revTPSS predicts that Sb2S2Te (I4/mmm, No. 139) (at a pressure of 3 GPa) (remark: doubtful) has a DOS near E_F (about ±0.2 eV) of 0.116 states/eV per atom.